Relaxed structures from a DFT study of the reaction O-H* + BCl3 → O-BCl2* + HCl (first ligand exchange) on hydroxylated monoclinic HfO2(-111), with 2.3 terminal OH and 2.3 bridging OH per nm²

They can include metastable forms, forms that only their symmetry keeps from distorting, and reference structures, such as a clean host or a free molecule. Many lattices were held, and may come from another functional. Learned potentials proposed many of the starting structures, and made any amorphous part.

A slab (1 B, 3 Cl, 12 H, 36 Hf and 78 O atoms), relaxed in r2SCAN+rVV10 with the first 45 atoms held:
130
Lattice="11.8704 0 0 -4.9449 11.0328 0 0 0 27.5" pbc="T T F"
H 5.751 0.775 6.004
H 0.148 4.439 6
H 6.411 8.122 6.001
O 6.536 0.742 6.556
O 0.933 4.409 6.553
O 7.196 8.091 6.554
H 7.313 2.317 6.789
H 1.708 5.995 6.787
H -3.897 9.674 6.787
O 7.827 3.063 7.194
O 2.221 6.74 7.193
O -3.384 10.418 7.194
O 10.59 0.437 7.717
O 4.985 4.115 7.717
O -0.62 7.793 7.717
O 4.18 0.523 7.891
O -1.425 4.201 7.891
O 4.84 7.878 7.891
O 1.743 1.992 8.309
Hf 9.5 2.307 8.263
O 8.008 5.67 8.308
Hf 3.895 5.984 8.263
O 2.403 9.348 8.307
Hf -1.71 9.662 8.263
Hf 6.26 0.164 8.485
O 8.253 0.694 8.528
Hf 3.756 2.563 8.468
Hf 0.655 3.841 8.484
O 2.648 4.372 8.528
Hf -1.849 6.241 8.467
Hf 6.92 7.519 8.484
O -2.957 8.05 8.527
Hf 4.416 9.918 8.467
Hf 0.508 0.409 8.787
Hf 6.774 4.087 8.787
Hf 1.168 7.764 8.787
O 5.817 2.115 9.188
O 0.213 5.793 9.187
O 6.478 9.47 9.187
O -0.555 2.245 9.378
O 5.71 5.923 9.378
O 0.105 9.6 9.378
O 8.502 3.201 9.728
O 2.897 6.879 9.728
O -2.708 10.556 9.728
O 3.703 2.765 10.432
O -1.907 6.443 10.431
O 4.36 10.127 10.442
O 6.619 0.147 10.795
O 1.007 3.827 10.775
O 7.268 7.518 10.792
O 0.209 0.296 10.943
O 6.472 3.974 10.938
O 0.863 7.658 10.937
Hf 5.502 1.98 11.293
Hf -0.11 5.651 11.288
Hf 6.131 9.346 11.308
Hf -0.267 2.279 11.544
Hf 5.994 5.959 11.542
O 4.227 0.416 11.598
O -1.383 4.09 11.601
O 4.879 7.768 11.614
Hf 0.39 9.638 11.555
O 9.631 1.677 11.69
O 4.02 5.366 11.674
O -1.594 9.041 11.678
Hf -2.687 10.869 11.74
Hf 8.513 3.488 11.752
Hf 2.899 7.175 11.753
Hf 8.372 0.109 12.017
Hf 2.756 3.8 11.975
Hf -2.847 7.462 11.968
O 1.773 1.805 12.345
O 8.032 5.472 12.341
O 2.411 9.153 12.364
O 7.244 1.944 12.513
O 1.626 5.628 12.49
O -3.968 9.313 12.52
O 4.554 3.013 12.831
O -1.064 6.681 12.831
O 5.197 10.326 12.884
O -0.265 2.571 13.564
O 5.992 6.223 13.576
O 0.347 9.891 13.594
O 8.8 3.54 13.914
O 3.18 7.191 13.907
O -2.377 10.894 13.9
O 2.428 3.678 14.064
O -3.195 7.334 14.072
O 3.081 11.004 14.112
Hf 1.474 1.707 14.505
Hf 7.735 5.353 14.493
Hf 2.11 9.039 14.509
O 5.596 1.39 14.741
O -0.02 5.08 14.724
Hf -3.625 9.321 14.658
Hf 7.593 1.925 14.808
Hf 4.5 3.231 14.793
Hf 1.978 5.608 14.798
Hf -1.116 6.883 14.794
O 6.286 8.74 14.805
O 0.251 0.097 14.865
Hf 5.148 10.565 14.904
Hf -1.26 3.475 15.03
O 6.513 3.769 14.992
Hf 4.987 7.149 15.033
O 0.883 7.452 15
Hf -0.607 10.851 15.077
O 9.666 1.586 15.374
O 4.054 5.259 15.394
O -1.626 8.905 15.416
O 3.282 1.707 15.522
O 3.9 8.97 15.541
O -2.351 5.354 15.568
O 0.415 2.723 16.072
O 6.654 6.338 16.102
O 1.063 10.066 16.103
H 0.931 3.462 16.503
H 1.586 10.809 16.516
H 7.151 6.978 16.637
O 7.316 1.313 16.724
O 1.686 5.004 16.713
O -3.801 8.811 16.852
H -2.848 8.636 16.989
H 8.076 1.279 17.313
H 2.444 4.983 17.304
Cl 5.872 10.314 17.584
Cl 1.91 0.179 17.792
B -4.193 9.755 17.914
Cl 7.735 8.967 19.546

A slab (1 B, 3 Cl, 12 H, 36 Hf and 78 O atoms), relaxed in r2SCAN+rVV10 with the first 45 atoms held:
130
Lattice="11.8704 0 0 -4.9449 11.0328 0 0 0 27.5" pbc="T T F"
H 5.751 0.775 6.004
H 0.148 4.439 6
H 6.411 8.122 6.001
O 6.536 0.742 6.556
O 0.933 4.409 6.553
O 7.196 8.091 6.554
H 7.313 2.317 6.789
H 1.708 5.995 6.787
H -3.897 9.674 6.787
O 7.827 3.063 7.194
O 2.221 6.74 7.193
O -3.384 10.418 7.194
O 10.59 0.437 7.717
O 4.985 4.115 7.717
O -0.62 7.793 7.717
O 4.18 0.523 7.891
O -1.425 4.201 7.891
O 4.84 7.878 7.891
O 1.743 1.992 8.309
Hf 9.5 2.307 8.263
O 8.008 5.67 8.308
Hf 3.895 5.984 8.263
O 2.403 9.348 8.307
Hf -1.71 9.662 8.263
Hf 6.26 0.164 8.485
O 8.253 0.694 8.528
Hf 3.756 2.563 8.468
Hf 0.655 3.841 8.484
O 2.648 4.372 8.528
Hf -1.849 6.241 8.467
Hf 6.92 7.519 8.484
O -2.957 8.05 8.527
Hf 4.416 9.918 8.467
Hf 0.508 0.409 8.787
Hf 6.774 4.087 8.787
Hf 1.168 7.764 8.787
O 5.817 2.115 9.188
O 0.213 5.793 9.187
O 6.478 9.47 9.187
O -0.555 2.245 9.378
O 5.71 5.923 9.378
O 0.105 9.6 9.378
O 8.502 3.201 9.728
O 2.897 6.879 9.728
O -2.708 10.556 9.728
O 3.703 2.767 10.43
O -1.909 6.446 10.432
O 4.37 10.131 10.44
O 6.614 0.147 10.8
O 1.006 3.831 10.771
O 7.275 7.524 10.796
O 0.209 0.291 10.947
O 6.468 3.975 10.934
O 0.859 7.659 10.942
Hf 5.499 1.979 11.292
Hf -0.113 5.655 11.287
Hf 6.141 9.341 11.295
Hf -0.267 2.282 11.536
Hf 5.993 5.961 11.537
O 4.225 0.414 11.598
O -1.387 4.088 11.588
O 4.88 7.767 11.591
Hf 0.382 9.64 11.593
O 9.635 1.668 11.696
Hf 8.513 3.482 11.749
O 4.025 5.367 11.678
Hf 2.897 7.178 11.748
O -1.603 9.038 11.686
Hf -2.68 10.868 11.75
Hf 8.362 0.108 12.003
Hf 2.756 3.807 11.966
Hf -2.847 7.458 11.978
O 1.773 1.809 12.331
O 8.026 5.462 12.335
O 2.424 9.158 12.344
O 7.238 1.947 12.505
O 1.623 5.634 12.485
O -3.971 9.318 12.553
O 4.548 3.004 12.828
O -1.075 6.667 12.839
O 5.202 10.285 12.882
O -0.264 2.594 13.553
O 6.009 6.277 13.573
O 0.341 9.873 13.626
O 8.808 3.531 13.913
O 3.195 7.184 13.898
O -2.36 10.919 13.93
O 2.429 3.7 14.047
O -3.222 7.32 14.071
O 3.096 11.021 14.088
Hf 1.479 1.722 14.474
Hf 7.746 5.345 14.477
Hf 2.105 9.037 14.481
O -0.018 5.074 14.747
Hf -3.596 9.334 14.666
O 5.586 1.401 14.792
Hf 7.586 1.924 14.81
Hf 4.492 3.238 14.79
Hf 1.972 5.615 14.796
Hf -1.128 6.888 14.802
O 0.242 0.124 14.852
O 6.507 3.775 14.948
Hf 5.155 10.574 14.859
Hf -1.257 3.472 15.03
Hf 4.989 7.148 15.036
O 0.885 7.442 14.994
O 6.347 8.752 15.004
Hf -0.609 10.875 15.216
O 9.677 1.574 15.377
O 4.062 5.276 15.407
O -1.667 8.863 15.361
O 3.246 1.755 15.511
O 3.926 8.975 15.509
O -2.36 5.344 15.574
O 1.2 10.056 16.045
O 0.414 2.701 16.084
O 6.65 6.279 16.119
H 0.938 3.448 16.491
H 1.665 10.756 16.56
O 1.709 4.977 16.711
H 7.177 6.82 16.715
O 7.358 1.404 16.752
O -3.675 9.665 17.042
H 8.148 1.414 17.3
H 2.499 4.926 17.258
H -2.695 9.861 17.323
Cl 5.638 10.369 17.691
Cl -1.14 10.804 17.701
B 7.351 10.041 18.024
Cl -4.012 10.179 19.68

A slab (1 B, 3 Cl, 12 H, 36 Hf and 78 O atoms), relaxed in r2SCAN+rVV10 with the first 45 atoms held:
130
Lattice="11.8704 0 0 -4.9449 11.0328 0 0 0 27.5" pbc="T T F"
H 5.751 0.775 6.004
H 0.148 4.439 6
H 6.411 8.122 6.001
O 6.536 0.742 6.556
O 0.933 4.409 6.553
O 7.196 8.091 6.554
H 7.313 2.317 6.789
H 1.708 5.995 6.787
H -3.897 9.674 6.787
O 7.827 3.063 7.194
O 2.221 6.74 7.193
O -3.384 10.418 7.194
O 10.59 0.437 7.717
O 4.985 4.115 7.717
O -0.62 7.793 7.717
O 4.18 0.523 7.891
O -1.425 4.201 7.891
O 4.84 7.878 7.891
O 1.743 1.992 8.309
Hf 9.5 2.307 8.263
O 8.008 5.67 8.308
Hf 3.895 5.984 8.263
O 2.403 9.348 8.307
Hf -1.71 9.662 8.263
Hf 6.26 0.164 8.485
O 8.253 0.694 8.528
Hf 3.756 2.563 8.468
Hf 0.655 3.841 8.484
O 2.648 4.372 8.528
Hf -1.849 6.241 8.467
Hf 6.92 7.519 8.484
O -2.957 8.05 8.527
Hf 4.416 9.918 8.467
Hf 0.508 0.409 8.787
Hf 6.774 4.087 8.787
Hf 1.168 7.764 8.787
O 5.817 2.115 9.188
O 0.213 5.793 9.187
O 6.478 9.47 9.187
O -0.555 2.245 9.378
O 5.71 5.923 9.378
O 0.105 9.6 9.378
O 8.502 3.201 9.728
O 2.897 6.879 9.728
O -2.708 10.556 9.728
O 3.704 2.77 10.429
O -1.907 6.448 10.431
O 4.37 10.135 10.44
O 6.616 0.147 10.799
O 1.007 3.833 10.771
O 7.275 7.523 10.791
O 0.208 0.292 10.947
O 6.468 3.976 10.935
O 0.86 7.661 10.942
Hf 5.499 1.979 11.291
Hf -0.111 5.655 11.286
Hf 6.142 9.341 11.294
Hf -0.267 2.283 11.535
Hf 5.994 5.964 11.538
O 4.223 0.415 11.591
O -1.387 4.089 11.583
O 4.88 7.768 11.582
Hf 0.384 9.642 11.592
O 9.635 1.667 11.701
Hf 8.513 3.484 11.749
O 4.028 5.37 11.688
O -1.601 9.04 11.692
Hf -2.681 10.868 11.749
Hf 2.899 7.182 11.75
Hf 8.362 0.106 12.003
Hf 2.757 3.808 11.966
Hf -2.847 7.459 11.974
O 1.774 1.811 12.328
O 8.022 5.465 12.332
O 2.425 9.159 12.349
O 7.238 1.946 12.506
O 1.626 5.638 12.486
O -3.974 9.313 12.547
O 4.546 3.001 12.826
O -1.075 6.665 12.835
O 5.198 10.274 12.888
O -0.262 2.6 13.549
O 6.017 6.307 13.576
O 0.357 9.896 13.622
O 8.812 3.535 13.907
O 3.203 7.196 13.905
O -2.356 10.921 13.923
O 2.431 3.701 14.046
O -3.218 7.321 14.069
O 3.096 11.023 14.093
Hf 1.479 1.723 14.472
Hf 7.751 5.35 14.477
Hf 2.11 9.047 14.493
O -0.012 5.077 14.744
Hf -3.581 9.325 14.665
O 0.246 0.122 14.815
O 5.585 1.402 14.793
Hf 7.584 1.929 14.802
Hf 4.492 3.236 14.786
Hf 1.979 5.618 14.795
Hf -1.12 6.888 14.798
O 6.507 3.773 14.926
Hf 5.156 10.587 14.861
Hf -1.254 3.478 15.027
Hf 4.992 7.151 15.048
O 0.891 7.448 14.991
O 6.345 8.771 15.064
Hf -0.615 10.87 15.204
O -1.626 8.87 15.312
O 9.673 1.583 15.376
O 4.06 5.278 15.405
O 3.248 1.753 15.512
O 3.929 8.989 15.529
O -2.355 5.343 15.573
O 0.415 2.703 16.079
O 6.652 6.257 16.093
O 1.176 10.062 16.067
H 0.939 3.447 16.489
H 1.656 10.778 16.549
O 7.344 1.402 16.746
O 1.708 4.984 16.71
H 7.097 6.606 16.871
O -3.678 9.485 16.944
H 8.132 1.393 17.297
H 2.494 4.934 17.262
H -2.756 9.895 17.329
B 7.087 9.43 17.703
Cl 5.866 10.725 17.698
Cl -1.313 10.757 17.707
Cl 6.811 8.102 18.823

A slab (1 B, 3 Cl, 12 H, 36 Hf and 78 O atoms), relaxed in r2SCAN+rVV10 with the first 45 atoms held:
130
Lattice="11.8704 0 0 -4.9449 11.0328 0 0 0 27.5" pbc="T T F"
H 5.751 0.775 6.004
H 0.148 4.439 6
H 6.411 8.122 6.001
O 6.536 0.742 6.556
O 0.933 4.409 6.553
O 7.196 8.091 6.554
H 7.313 2.317 6.789
H 1.708 5.995 6.787
H -3.897 9.674 6.787
O 7.827 3.063 7.194
O 2.221 6.74 7.193
O -3.384 10.418 7.194
O 10.59 0.437 7.717
O 4.985 4.115 7.717
O -0.62 7.793 7.717
O 4.18 0.523 7.891
O -1.425 4.201 7.891
O 4.84 7.878 7.891
O 1.743 1.992 8.309
Hf 9.5 2.307 8.263
O 8.008 5.67 8.308
Hf 3.895 5.984 8.263
O 2.403 9.348 8.307
Hf -1.71 9.662 8.263
Hf 6.26 0.164 8.485
O 8.253 0.694 8.528
Hf 3.756 2.563 8.468
Hf 0.655 3.841 8.484
O 2.648 4.372 8.528
Hf -1.849 6.241 8.467
Hf 6.92 7.519 8.484
O -2.957 8.05 8.527
Hf 4.416 9.918 8.467
Hf 0.508 0.409 8.787
Hf 6.774 4.087 8.787
Hf 1.168 7.764 8.787
O 5.817 2.115 9.188
O 0.213 5.793 9.187
O 6.478 9.47 9.187
O -0.555 2.245 9.378
O 5.71 5.923 9.378
O 0.105 9.6 9.378
O 8.502 3.201 9.728
O 2.897 6.879 9.728
O -2.708 10.556 9.728
O 3.704 2.778 10.431
O -1.904 6.46 10.44
O 4.367 10.126 10.439
O 6.619 0.146 10.784
O 1.003 3.84 10.777
O 7.279 7.517 10.799
O 0.207 0.294 10.945
O 6.472 3.978 10.94
O 0.863 7.655 10.939
Hf 5.495 1.98 11.291
Hf -0.122 5.663 11.304
Hf 6.146 9.339 11.303
Hf -0.268 2.286 11.536
Hf 5.999 5.965 11.542
Hf 0.393 9.637 11.539
O 4.221 0.417 11.585
O -1.389 4.091 11.592
O 4.882 7.767 11.601
O 9.632 1.672 11.689
Hf 8.511 3.485 11.748
O 4.025 5.367 11.685
O -1.59 9.043 11.692
Hf -2.694 10.865 11.742
Hf 2.903 7.173 11.753
Hf 8.367 0.104 12.001
Hf 2.752 3.805 11.975
Hf -2.836 7.464 12.008
O 1.768 1.817 12.326
O 8.03 5.472 12.347
O 2.429 9.149 12.35
O 7.237 1.937 12.5
O 1.625 5.631 12.504
O -3.97 9.307 12.539
O 4.541 3.005 12.835
O -1.074 6.662 12.876
O 5.199 10.311 12.879
O -0.265 2.591 13.556
O 6.002 6.263 13.581
O 0.4 9.934 13.558
O 8.798 3.513 13.894
O 3.198 7.2 13.912
O -2.395 10.936 13.883
O 2.428 3.676 14.072
O -3.199 7.332 14.124
O 3.091 11.011 14.099
Hf 1.473 1.72 14.482
Hf 7.742 5.341 14.482
Hf 2.119 9.042 14.502
O 5.593 1.409 14.727
Hf -3.598 9.337 14.716
Hf 7.589 1.928 14.789
Hf 4.49 3.223 14.799
O -0.017 5.085 14.784
Hf 1.974 5.617 14.804
O 0.245 0.123 14.864
Hf -1.129 6.888 14.875
O 6.293 8.761 14.893
Hf 5.151 10.574 14.869
Hf -1.266 3.471 15.034
O 6.503 3.765 14.963
Hf 4.99 7.152 15.038
O 0.892 7.462 14.98
Hf -0.598 10.853 15.018
O -1.574 8.967 15.272
O 9.662 1.584 15.392
O 4.052 5.26 15.399
O 9.496 5.284 15.548
O 3.264 1.68 15.561
O 3.904 8.988 15.554
O 0.417 2.709 16.084
O 6.649 6.295 16.09
O 1.059 10.077 16.085
H 0.931 3.457 16.495
H 1.577 10.823 16.495
O 7.299 1.341 16.718
O 1.709 5.009 16.729
H 7.059 6.547 16.924
O -3.699 9.19 16.862
H 8.077 1.3 17.282
H 2.501 4.97 17.273
H -2.333 8.179 17.419
Cl -1.393 7.301 17.744
B 7.183 9.252 17.705
Cl 5.913 10.547 17.669
Cl 6.954 8.054 19.001

A slab (1 B, 3 Cl, 12 H, 36 Hf and 78 O atoms), relaxed in r2SCAN+rVV10 with the first 45 atoms held:
130
Lattice="11.8704 0 0 -4.9449 11.0328 0 0 0 27.5" pbc="T T F"
H 5.751 0.775 6.004
H 0.148 4.439 6
H 6.411 8.122 6.001
O 6.536 0.742 6.556
O 0.933 4.409 6.553
O 7.196 8.091 6.554
H 7.313 2.317 6.789
H 1.708 5.995 6.787
H -3.897 9.674 6.787
O 7.827 3.063 7.194
O 2.221 6.74 7.193
O -3.384 10.418 7.194
O 10.59 0.437 7.717
O 4.985 4.115 7.717
O -0.62 7.793 7.717
O 4.18 0.523 7.891
O -1.425 4.201 7.891
O 4.84 7.878 7.891
O 1.743 1.992 8.309
Hf 9.5 2.307 8.263
O 8.008 5.67 8.308
Hf 3.895 5.984 8.263
O 2.403 9.348 8.307
Hf -1.71 9.662 8.263
Hf 6.26 0.164 8.485
O 8.253 0.694 8.528
Hf 3.756 2.563 8.468
Hf 0.655 3.841 8.484
O 2.648 4.372 8.528
Hf -1.849 6.241 8.467
Hf 6.92 7.519 8.484
O -2.957 8.05 8.527
Hf 4.416 9.918 8.467
Hf 0.508 0.409 8.787
Hf 6.774 4.087 8.787
Hf 1.168 7.764 8.787
O 5.817 2.115 9.188
O 0.213 5.793 9.187
O 6.478 9.47 9.187
O -0.555 2.245 9.378
O 5.71 5.923 9.378
O 0.105 9.6 9.378
O 8.502 3.201 9.728
O 2.897 6.879 9.728
O -2.708 10.556 9.728
O 3.704 2.776 10.432
O -1.905 6.46 10.44
O 4.367 10.126 10.44
O 6.619 0.147 10.784
O 1.003 3.839 10.777
O 7.279 7.517 10.8
O 0.208 0.294 10.944
O 6.473 3.976 10.94
O 0.862 7.654 10.94
Hf 5.496 1.979 11.292
Hf -0.123 5.662 11.304
Hf 6.145 9.339 11.305
Hf -0.268 2.285 11.537
Hf 5.999 5.963 11.54
Hf 0.393 9.636 11.538
O 4.222 0.417 11.587
O -1.388 4.09 11.597
O 4.882 7.768 11.604
O 9.631 1.672 11.686
Hf 8.511 3.484 11.749
O 4.022 5.365 11.678
O -1.59 9.042 11.692
Hf -2.694 10.865 11.741
Hf 2.902 7.171 11.752
Hf 8.369 0.105 12.003
Hf 2.752 3.804 11.975
Hf -2.837 7.462 12.009
O 1.767 1.817 12.328
O 8.034 5.471 12.348
O 2.429 9.149 12.35
O 7.237 1.937 12.502
O 1.624 5.628 12.504
O -3.968 9.307 12.539
O 4.543 3.007 12.837
O -1.076 6.663 12.875
O 5.204 10.32 12.88
O -0.267 2.581 13.56
O 5.995 6.241 13.572
O 0.398 9.932 13.557
O 8.794 3.508 13.897
O 3.193 7.196 13.908
O -2.4 10.936 13.883
O 2.429 3.674 14.075
O -3.205 7.328 14.13
O 3.091 11.01 14.102
Hf 1.472 1.718 14.485
Hf 7.736 5.337 14.482
Hf 2.118 9.04 14.499
O 5.593 1.409 14.727
Hf -3.603 9.335 14.713
Hf 7.59 1.926 14.794
Hf 4.491 3.223 14.802
O -0.016 5.082 14.783
Hf 1.974 5.616 14.803
O 0.251 0.117 14.899
Hf -1.128 6.885 14.875
O 6.291 8.747 14.857
Hf 5.152 10.566 14.876
Hf -1.268 3.468 15.035
O 6.502 3.77 14.982
Hf 4.99 7.15 15.029
O 0.892 7.46 14.979
Hf -0.598 10.852 15.017
O -1.579 8.966 15.275
O 9.663 1.58 15.393
O 4.06 5.26 15.399
O 9.498 5.283 15.541
O 3.903 8.984 15.547
O 3.263 1.677 15.563
O 0.418 2.711 16.087
O 6.655 6.321 16.115
O 1.057 10.075 16.083
H 0.931 3.462 16.495
H 1.575 10.819 16.497
H 7.196 6.936 16.627
O 7.3 1.332 16.719
O 1.713 5.011 16.728
O -3.719 9.134 16.864
H 8.072 1.305 17.291
H 2.503 4.971 17.275
H -2.241 8.182 17.451
Cl -1.323 7.277 17.737
Cl 5.851 10.445 17.659
B 7.458 9.604 17.863
Cl -3.911 9.462 19.548

A slab (1 B, 3 Cl, 12 H, 36 Hf and 78 O atoms), relaxed in r2SCAN+rVV10 with the first 45 atoms held:
130
Lattice="11.8704 0 0 -4.9449 11.0328 0 0 0 27.5" pbc="T T F"
H 5.751 0.775 6.004
H 0.148 4.439 6
H 6.411 8.122 6.001
O 6.536 0.742 6.556
O 0.933 4.409 6.553
O 7.196 8.091 6.554
H 7.313 2.317 6.789
H 1.708 5.995 6.787
H -3.897 9.674 6.787
O 7.827 3.063 7.194
O 2.221 6.74 7.193
O -3.384 10.418 7.194
O 10.59 0.437 7.717
O 4.985 4.115 7.717
O -0.62 7.793 7.717
O 4.18 0.523 7.891
O -1.425 4.201 7.891
O 4.84 7.878 7.891
O 1.743 1.992 8.309
Hf 9.5 2.307 8.263
O 8.008 5.67 8.308
Hf 3.895 5.984 8.263
O 2.403 9.348 8.307
Hf -1.71 9.662 8.263
Hf 6.26 0.164 8.485
O 8.253 0.694 8.528
Hf 3.756 2.563 8.468
Hf 0.655 3.841 8.484
O 2.648 4.372 8.528
Hf -1.849 6.241 8.467
Hf 6.92 7.519 8.484
O -2.957 8.05 8.527
Hf 4.416 9.918 8.467
Hf 0.508 0.409 8.787
Hf 6.774 4.087 8.787
Hf 1.168 7.764 8.787
O 5.817 2.115 9.188
O 0.213 5.793 9.187
O 6.478 9.47 9.187
O -0.555 2.245 9.378
O 5.71 5.923 9.378
O 0.105 9.6 9.378
O 8.502 3.201 9.728
O 2.897 6.879 9.728
O -2.708 10.556 9.728
O 3.706 2.768 10.435
O -1.903 6.458 10.433
O 4.363 10.123 10.435
O 6.616 0.167 10.791
O 1.002 3.827 10.783
O 7.278 7.509 10.785
O 0.201 0.297 10.936
O 6.472 3.966 10.942
O 0.863 7.66 10.944
Hf 5.487 1.98 11.29
Hf -0.118 5.668 11.3
Hf 6.159 9.33 11.29
Hf -0.275 2.281 11.54
Hf 6.001 5.958 11.544
O 4.215 0.419 11.588
O -1.387 4.089 11.593
O 4.89 7.766 11.602
Hf 0.389 9.647 11.574
O 9.608 1.682 11.677
Hf 8.516 3.505 11.744
O 4.028 5.352 11.676
Hf 2.909 7.169 11.746
O -1.576 9.047 11.715
Hf -2.7 10.858 11.753
Hf 8.363 0.104 11.981
Hf 2.752 3.795 11.974
Hf -2.842 7.47 11.997
O 1.751 1.806 12.339
O 8.03 5.474 12.337
O 2.438 9.152 12.333
O 1.638 5.626 12.482
O -3.968 9.311 12.504
O 7.225 1.948 12.555
O 5.205 10.356 12.841
O 4.554 2.971 12.863
O -1.084 6.652 12.854
O -0.313 2.533 13.574
O 5.986 6.208 13.573
O 0.449 10.025 13.59
O 8.809 3.534 13.896
O 3.231 7.204 13.897
O -2.42 10.932 13.927
O 2.415 3.677 14.049
O -3.213 7.313 14.08
O 3.096 11.017 14.095
Hf 1.445 1.706 14.494
Hf 7.741 5.377 14.502
Hf 2.135 9.024 14.471
Hf 7.598 1.951 14.708
O -0.013 5.062 14.74
O 6.248 8.751 14.727
Hf 4.492 3.239 14.82
Hf 1.983 5.602 14.768
Hf -1.117 6.902 14.843
O 0.909 7.427 14.793
Hf -3.618 9.292 14.774
Hf 5.155 10.553 14.805
O 0.223 0.104 14.993
O 5.64 1.403 14.961
Hf -1.263 3.495 15.048
O 6.527 3.769 14.998
Hf 5.01 7.149 15.039
Hf -0.654 10.864 15.096
O -1.557 8.924 15.193
O 9.591 1.588 15.446
O 4.063 5.246 15.392
O 3.239 1.734 15.51
O -2.35 5.323 15.575
O 3.921 9.01 15.561
O 0.401 2.722 16.093
O 6.693 6.398 16.09
O 1.015 9.806 16.101
H 0.925 3.474 16.491
H 7.221 7.141 16.492
O 1.7 4.996 16.686
O -3.847 8.687 16.692
O 7.466 1.497 16.918
H 6.841 0.857 17.298
H 8.345 1.273 17.255
H 2.458 4.993 17.278
H -3.077 8.689 17.271
B 0.618 9.443 17.371
Cl -0.125 7.726 17.626
Cl -0.938 10.747 17.691
Cl 1.849 9.794 18.688

A slab (1 B, 3 Cl, 12 H, 36 Hf and 78 O atoms), relaxed in r2SCAN+rVV10 with the first 45 atoms held:
130
Lattice="11.8704 0 0 -4.9449 11.0328 0 0 0 27.5" pbc="T T F"
H 5.751 0.775 6.004
H 0.148 4.439 6
H 6.411 8.122 6.001
O 6.536 0.742 6.556
O 0.933 4.409 6.553
O 7.196 8.091 6.554
H 7.313 2.317 6.789
H 1.708 5.995 6.787
H -3.897 9.674 6.787
O 7.827 3.063 7.194
O 2.221 6.74 7.193
O -3.384 10.418 7.194
O 10.59 0.437 7.717
O 4.985 4.115 7.717
O -0.62 7.793 7.717
O 4.18 0.523 7.891
O -1.425 4.201 7.891
O 4.84 7.878 7.891
O 1.743 1.992 8.309
Hf 9.5 2.307 8.263
O 8.008 5.67 8.308
Hf 3.895 5.984 8.263
O 2.403 9.348 8.307
Hf -1.71 9.662 8.263
Hf 6.26 0.164 8.485
O 8.253 0.694 8.528
Hf 3.756 2.563 8.468
Hf 0.655 3.841 8.484
O 2.648 4.372 8.528
Hf -1.849 6.241 8.467
Hf 6.92 7.519 8.484
O -2.957 8.05 8.527
Hf 4.416 9.918 8.467
Hf 0.508 0.409 8.787
Hf 6.774 4.087 8.787
Hf 1.168 7.764 8.787
O 5.817 2.116 9.188
O 0.213 5.793 9.187
O 6.478 9.47 9.187
O -0.556 2.245 9.378
O 5.71 5.923 9.378
O 0.104 9.6 9.378
O 8.502 3.201 9.728
O 2.897 6.879 9.728
O -2.708 10.556 9.728
O 3.701 2.78 10.434
O -1.902 6.446 10.435
O 4.366 10.122 10.435
O 6.608 0.15 10.782
O 1.012 3.831 10.785
O 7.276 7.522 10.791
O 0.207 0.289 10.941
O 6.469 3.983 10.945
O 0.861 7.652 10.937
Hf 5.487 1.99 11.301
Hf -0.107 5.652 11.29
Hf 6.147 9.335 11.289
Hf -0.264 2.281 11.544
Hf 0.385 9.636 11.54
O 4.218 0.412 11.591
O -1.376 4.088 11.601
Hf 5.994 5.97 11.574
O 4.875 7.774 11.587
O 9.633 1.674 11.677
Hf 8.514 3.492 11.747
O 4.029 5.369 11.714
O -1.602 9.037 11.678
Hf -2.695 10.861 11.743
Hf 2.905 7.181 11.753
Hf 8.358 0.117 11.973
Hf 2.762 3.792 11.997
Hf -2.847 7.46 11.981
O 1.765 1.796 12.338
O 8.044 5.475 12.334
O 2.411 9.161 12.339
O 7.243 1.949 12.482
O 1.637 5.633 12.504
O -3.985 9.304 12.554
O -1.061 6.677 12.841
O 4.521 2.975 12.855
O 5.214 10.325 12.862
O -0.279 2.532 13.573
O 6.054 6.347 13.59
O 0.348 9.89 13.573
O 8.836 3.526 13.897
O 3.187 7.253 13.927
O -2.401 10.89 13.896
O 8.02 0 14.048
O 2.393 3.636 14.082
O -3.17 7.341 14.095
Hf 1.476 1.7 14.503
Hf 7.741 5.347 14.471
Hf 2.105 9.061 14.493
O 5.593 1.385 14.741
O -0.016 5.074 14.73
Hf -3.611 9.308 14.707
Hf 7.589 1.924 14.767
Hf 4.488 3.225 14.843
O 6.514 3.75 14.797
Hf 1.988 5.614 14.775
Hf -1.111 6.877 14.805
Hf 5.151 10.595 14.818
O 0.26 0.094 14.992
Hf -1.255 3.472 15.039
O 0.884 7.459 14.992
O 6.301 8.76 14.963
Hf -0.602 10.85 15.049
Hf 4.953 7.187 15.098
O 4.05 5.246 15.198
O 9.668 1.569 15.391
O -1.618 8.941 15.444
O 3.899 9.09 15.508
O 3.255 1.645 15.577
O -2.344 5.333 15.56
O 0.427 2.72 16.091
O 6.628 6.136 16.1
O 1.062 10.077 16.092
H 0.955 3.463 16.493
H 1.587 10.831 16.489
O 7.305 1.312 16.684
O 1.76 5.013 16.694
O -3.742 8.897 16.924
H 8.064 1.306 17.274
H 2.531 5.016 17.273
H 7.487 8.275 17.307
H -2.87 8.648 17.261
B 6.24 5.78 17.375
Cl 5.5 4.065 17.64
Cl 4.677 7.086 17.692
Cl 7.47 6.147 18.687
